First-principles data

Compound; Case; Method; Result
aqueous [Cu(C3H2O4)(OH)]²⁻; "linear, singlet, ligand bound by 1 carboxyl O; ligand, in any protonation state: malonate"; B3LYP-D4/C-PCM with 12 explicit outer waters; "average Cu–O(carboxyl) bond length 1.903 angstrom; ⟨r(Cu–O_OH)⟩ 1.873 angstrom; number of H-bonds donated to outer-shell waters 0.00; number of solute–outer water hydrogen bonds with the solute as acceptor 8"
aqueous [Cu(CHO2)(H2O)5]⁺; "octahedral, doublet, ligand bound by 1 carboxyl O; ligand, in any protonation state: formate"; B3LYP-D4/C-PCM with 12 explicit outer waters; "average Cu–O(carboxyl) bond length 2.008 angstrom; mean bond length ⟨Cu–O_w⟩ 2.188 angstrom; number of H-bonds donated to outer-shell waters 9; number of solute–outer water hydrogen bonds with the solute as acceptor 6"